First-principles data

compound & symmetry & functional & result \\
\hline
Pt$_4$Y$_3$Ca & Pm & DFT (r2SCAN) & calcium 3d density of states at the Fermi energy per eV per calcium atom 0.30; yttrium 4d density of states at the Fermi energy per eV per yttrium atom 0.68; platinum 5d density of states at the Fermi energy per eV per platinum atom 0.12 \\
SnNi$_2$Sr & Pmma & DFT (r2SCAN) & strontium 4d density of states at the Fermi energy per eV per strontium atom 0.34; nickel 3d density of states at the Fermi energy per eV per nickel atom 0.87; tin 5s density of states at the Fermi energy per eV per tin atom 0.047; tin 5p density of states at the Fermi energy per eV per tin atom 0.70 \\
La2AsSe & I41/amd & r²SCAN+rVV10 & lanthanum 5d density of states at the Fermi energy per eV per lanthanum atom 0.56; lanthanum 4f density of states at the Fermi energy per eV per lanthanum atom 0.11; arsenic 4s density of states at the Fermi energy per eV per arsenic atom 0.002; arsenic 4p density of states at the Fermi energy per eV per arsenic atom 0.080; selenium 4p density of states at the Fermi energy per eV per selenium atom 0.046 \\
Al$_4$Ga$_3$PdLa$_2$ & P$\bar{4}$m2 & DFT (r2SCAN) & lanthanum 5d density of states at the Fermi energy per eV per lanthanum atom 0.59; lanthanum 4f density of states at the Fermi energy per eV per lanthanum atom 0.094; palladium 4d density of states at the Fermi energy per eV per palladium atom 0.19; gallium 4s density of states at the Fermi energy per eV per gallium atom 0.029; gallium 4p density of states at the Fermi energy per eV per gallium atom 0.19; aluminum 3p density of states at the Fermi energy per eV per aluminum atom 0.22 \\
PtPd$_2$Ni & C2/m & DFT (r2SCAN) & nickel 3d density of states at the Fermi energy per eV per nickel atom 0.62; palladium 4d density of states at the Fermi energy per eV per palladium atom 0.83; platinum 5d density of states at the Fermi energy per eV per platinum atom 0.89 \\
AlMnCrNb & F$\bar{4}$3m & DFT (r2SCAN) & niobium 4d density of states at the Fermi energy per eV per niobium atom 0.010; chromium 3d density of states at the Fermi energy per eV per chromium atom 0.012; manganese 3d density of states at the Fermi energy per eV per manganese atom 0.067; aluminum 3p density of states at the Fermi energy per eV per aluminum atom 0.003 \\
Zn$_6$PtBa$_2$ & P$\bar{3}$m1 & DFT (r2SCAN) & barium 5d density of states at the Fermi energy per eV per barium atom 1.11; platinum 5d density of states at the Fermi energy per eV per platinum atom 0.19; zinc 3d density of states at the Fermi energy per eV per zinc atom 0.007 \\
Sr3Cu2In4 & C2/m & DFT (r2SCAN) & strontium 4d density of states at the Fermi energy per eV per strontium atom 0.43; copper 3d density of states at the Fermi energy per eV per copper atom 0.095; indium 5s density of states at the Fermi energy per eV per indium atom 0.027; indium 5p density of states at the Fermi energy per eV per indium atom 0.61 \\
InRhSb & F$\bar{4}$3m & DFT (r2SCAN) & rhodium 4d density of states at the Fermi energy per eV per rhodium atom 0.40; indium 5s density of states at the Fermi energy per eV per indium atom 0.037; indium 5p density of states at the Fermi energy per eV per indium atom 0.25; antimony 5s density of states at the Fermi energy per eV per antimony atom 0.038; antimony 5p density of states at the Fermi energy per eV per antimony atom 0.45 \\
Al$_3$AgBa$_2$Ge$_4$ & P$\bar{4}$m2 & DFT (r2SCAN) & barium 5d density of states at the Fermi energy per eV per barium atom 0.13; silver 4d density of states at the Fermi energy per eV per silver atom 0.038; aluminum 3p density of states at the Fermi energy per eV per aluminum atom 0.12; germanium 4s density of states at the Fermi energy per eV per germanium atom 0.030; germanium 4p density of states at the Fermi energy per eV per germanium atom 0.23 \\
CuMg$_3$ & Pnma & DFT (r2SCAN) & copper 3d density of states at the Fermi energy per eV per copper atom 0.036 \\
IrGaSr$_3$O$_7$ & Cm & DFT (r2SCAN) & strontium 4d density of states at the Fermi energy per eV per strontium atom 0.038; gallium 4s density of states at the Fermi energy per eV per gallium atom 0.001; gallium 4p density of states at the Fermi energy per eV per gallium atom 0.002; iridium 5d density of states at the Fermi energy per eV per iridium atom 1.49; oxygen 2p density of states at the Fermi energy per eV per oxygen atom 0.24 \\
Ga$_2$ZnTa & P4/mmm & DFT (r2SCAN) & tantalum 5d density of states at the Fermi energy per eV per tantalum atom 0.88; zinc 3d density of states at the Fermi energy per eV per zinc atom 0.018; gallium 4s density of states at the Fermi energy per eV per gallium atom 0.078; gallium 4p density of states at the Fermi energy per eV per gallium atom 0.21 \\
InPtBa$_2$ & Amm2 & DFT (r2SCAN) & barium 5d density of states at the Fermi energy per eV per barium atom 0.79; platinum 5d density of states at the Fermi energy per eV per platinum atom 0.25; indium 5s density of states at the Fermi energy per eV per indium atom 0.025; indium 5p density of states at the Fermi energy per eV per indium atom 1.12 \\
Al$_2$Sr$_2$BaSb$_4$ & C2/m & r²SCAN+rVV10 & barium 5d density of states at the Fermi energy per eV per barium atom 0.017; strontium 4d density of states at the Fermi energy per eV per strontium atom 0.029; aluminum 3p density of states at the Fermi energy per eV per aluminum atom 0.030; antimony 5s density of states at the Fermi energy per eV per antimony atom 0.005; antimony 5p density of states at the Fermi energy per eV per antimony atom 0.055 \\
InPd$_2$Y$_4$Ge$_4$ & C2/m & DFT (r2SCAN) & yttrium 4d density of states at the Fermi energy per eV per yttrium atom 0.35; palladium 4d density of states at the Fermi energy per eV per palladium atom 0.20; indium 5s density of states at the Fermi energy per eV per indium atom 0.012; indium 5p density of states at the Fermi energy per eV per indium atom 0.12; germanium 4s density of states at the Fermi energy per eV per germanium atom 0.010; germanium 4p density of states at the Fermi energy per eV per germanium atom 0.20 \\
Zr2PbC & P63/mmc & DFT (r2SCAN) & zirconium 4d density of states at the Fermi energy per eV per zirconium atom 0.58; lead 6s density of states at the Fermi energy per eV per lead atom 0.039; lead 6p density of states at the Fermi energy per eV per lead atom 0.30; carbon 2p density of states at the Fermi energy per eV per carbon atom 0.063 \\
PdMo$_3$N & Pm$\bar{3}$m & DFT (r2SCAN) & molybdenum 4d density of states at the Fermi energy per eV per molybdenum atom 0.96; palladium 4d density of states at the Fermi energy per eV per palladium atom 0.33; nitrogen 2p density of states at the Fermi energy per eV per nitrogen atom 0.12 \\
AlRuZrSc & P4mm & DFT (r2SCAN) & scandium 3d density of states at the Fermi energy per eV per scandium atom 0.21; zirconium 4d density of states at the Fermi energy per eV per zirconium atom 0.48; ruthenium 4d density of states at the Fermi energy per eV per ruthenium atom 0.16; aluminum 3p density of states at the Fermi energy per eV per aluminum atom 0.071 \\
Cu$_6$Ca$_2$Sr & P6/mmm & DFT (r2SCAN) & strontium 4d density of states at the Fermi energy per eV per strontium atom 0.45; calcium 3d density of states at the Fermi energy per eV per calcium atom 0.33; copper 3d density of states at the Fermi energy per eV per copper atom 0.062 \\
Al$_2$Ni$_4$TaSc & P4/mmm & DFT (r2SCAN) & scandium 3d density of states at the Fermi energy per eV per scandium atom 0.52; tantalum 5d density of states at the Fermi energy per eV per tantalum atom 0.84; nickel 3d density of states at the Fermi energy per eV per nickel atom 0.65; aluminum 3p density of states at the Fermi energy per eV per aluminum atom 0.33 \\
SnRh$_2$Mg & Fm$\bar{3}$m & DFT (r2SCAN) & rhodium 4d density of states at the Fermi energy per eV per rhodium atom 0.55; tin 5s density of states at the Fermi energy per eV per tin atom 0.018; tin 5p density of states at the Fermi energy per eV per tin atom 0.33 \\
CoZn5 & Cmmm & DFT (r2SCAN) & cobalt 3d density of states at the Fermi energy per eV per cobalt atom 0.64; zinc 3d density of states at the Fermi energy per eV per zinc atom 0.006 \\
Ga$_2$Pd$_4$Y$_3$ & C2/m & DFT (r2SCAN) & yttrium 4d density of states at the Fermi energy per eV per yttrium atom 0.82; palladium 4d density of states at the Fermi energy per eV per palladium atom 0.20; gallium 4s density of states at the Fermi energy per eV per gallium atom 0.048; gallium 4p density of states at the Fermi energy per eV per gallium atom 0.88 \\